First-principles data

The nearest metal to an H on metal at interstitial H (charge -1) in amorphous oxide with a metal composition of In:Ga:Zn = 1:4:1 was studied in r2SCAN ΔSCF (remark: not checked against measurements; a learned potential made the glass; without the cell's charged background, about 0.2 eV higher per unit of positive charge; some sites include a lasting rearrangement of the glass; most sites probably have a lower form), where its avg. ΔBE(Ga 2p) (6 Ga sites, vs. mean Ga BE of the defect-free film) equals -0.37 eV, its Ga 2p CLS (min. of 6 Ga sites, site BE minus average Ga BE in the defect-free film) equals -0.69 eV and its ΔBE(Ga 2p) relative to the Ga mean in the defect-free film (max of 6 Ga sites) equals -0.19 eV.
A Ga atom (neighbours O at 1.82, 1.84 and 1.87 Å; H at 1.62 Å; nearest metal Ga at 3.06 Å; 1.62 Å from the defect) at an O vacancy holding two H (charge +2; as one H on metal and a hydroxyl; the missing O was bonded to 3 In and 1 Ga; nearest metals Ga at 1.9 Å, In at 2.3 Å, In at 2.4 Å, In at 2.6 Å and In at 3.5 Å) in amorphous InGaZnO₄ with a low mass density of 5.53 g cm⁻³ was studied in HSE06 ΔSCF on r2SCAN geometries (remark: not checked against measurements; a learned potential made the glass; includes a lasting rearrangement of the glass; without the cell's charged background, about 0.2 eV higher per unit of positive charge), where its XPS chemical shift ΔE_b of the Ga 2p level relative to its mean in the defect-free film equals 0.37 eV.
Within LAK ΔSCF on r2SCAN geometries, a Ga atom (with a share of the trapped electrons; neighbours O at 1.86, 1.89 and 1.90 Å; nearest metal Ga at 2.51 Å; 1.6 Å from the defect) at an O vacancy (charge 0; the missing O was bonded to 1 In and 2 Ga; nearest metals Ga at 1.5 Å, Ga at 1.6 Å, In at 2.7 Å, Zn at 3.3 Å and In at 3.5 Å) in amorphous oxide with a metal composition of In:Ga:Zn = 1:3:2 (remark: not checked against measurements; a learned potential made the glass) is found to have a XPS chemical shift ΔE_b of the Ga 2p level relative to its mean in the defect-free film of -0.15 eV.
Within HSE06 ΔSCF on r2SCAN geometries, a Ga atom (neighbours O at 1.82, 1.89, 1.90, 2.04 and 2.16 Å; nearest metal Ga at 3.03 Å; 2.69 Å from the defect) at interstitial H (charge +1; as a hydroxyl; nearest metals Ga at 2.4 Å, Ga at 2.5 Å, Ga at 2.7 Å, Ga at 3.1 Å and Ga at 3.3 Å) in amorphous Ga₂O₃ (remark: not checked against measurements; a learned potential made the glass; includes a lasting rearrangement of the glass; without the cell's charged background, about 0.2 eV higher per unit of positive charge) is found to have a XPS chemical shift ΔE_b of the Ga 2p level relative to its mean in the defect-free film of -0.16 eV.
A Ga atom (with a share of the trapped electrons; neighbours O at 1.92, 1.93 and 1.94 Å; nearest metal Zn at 2.46 Å; 1.74 Å from the defect) at an O vacancy (charge 0; the missing O was bonded to 1 In, 1 Ga and 1 Zn; nearest metals Zn at 1.5 Å, Ga at 1.7 Å, In at 2.7 Å, Zn at 3.2 Å and Zn at 3.4 Å) in amorphous oxide with a metal composition of In:Ga:Zn = 5:1:6 was studied in LAK ΔSCF on r2SCAN geometries (remark: not checked against measurements; a learned potential made the glass; it may ionize in a larger cell), where its XPS chemical shift ΔE_b of the Ga 2p level relative to its mean in the defect-free film equals -0.97 eV.
A Ga atom (neighbours O at 1.89, 1.92, 2.04 and 2.05 Å; H at 1.62 Å; nearest metal Ga at 3.09 Å; 1.62 Å from the defect) at an O vacancy holding one H (charge +1; as H on metal; the missing O was bonded to 1 In and 2 Ga; nearest metals Ga at 1.8 Å, In at 2.2 Å, Ga at 2.3 Å, Ga at 3.4 Å and Ga at 3.7 Å) in a-InGaO (In:Ga = 1:5) was studied in LAK ΔSCF on r2SCAN geometries (remark: not checked against measurements; a learned potential made the glass; without the cell's charged background, about 0.2 eV higher per unit of positive charge), where its XPS chemical shift ΔE_b of the Ga 2p level relative to its mean in the defect-free film equals 0.21 eV.
The Ga-N pair (Ga_Al–N_O) in sapphire (alumina) (charge -1, atom: Ga with 1 N at 1.83 Å and 5 O at 1.92 to 2.13 Å, part of the defect) was studied in PBEsol ΔSCF on r2SCAN geometries (remark: such values missed their lab check, which had only other elements), where its Ga 2p core-level shift with respect to Ga_Al in the 0 charge state equals -1.01 eV.
A Ga atom (with a share of the trapped electrons; neighbours O at 1.87, 1.89 and 1.90 Å; nearest metal In at 2.57 Å; 3.64 Å from the defect) at interstitial H (charge -1; as a hydroxyl; nearest metals Ga at 2.3 Å, In at 2.7 Å, Ga at 2.9 Å, In at 2.9 Å and Ga at 2.9 Å) in amorphous In-Ga-Zn oxide (In:Ga:Zn = 2:2:1) was studied in HSE06 ΔSCF on r2SCAN geometries (remark: not checked against measurements; a learned potential made the glass; metals trap two of the electrons, and in HSE06 such forms are almost never as stable as charge +1; without the cell's charged background, about 0.2 eV higher per unit of positive charge), where its XPS chemical shift ΔE_b of the Ga 2p level relative to its mean in the defect-free film equals -0.69 eV.